First-principles data

With revPBE, we obtain for SnTiPb₂O₆ (space group Fm3̄m, #225) (remark: doubtful) a mh* (harmonic average over directions) of 0.832 m₀.